Calculated properties

Within DFT (r2SCAN), La2RhCu [P21/m, No. 11] is found to have a yellowness (b*) of 1. Within r2SCAN+rVV10 with HSE06 band edges, monoclinic Ga2O3 (100) deposited on cubic CsPbBr3 (100) (remark: this method missed its lab check) is found to have a CBM of Ga2O3 relative to CsPbBr3 of 0.43 eV.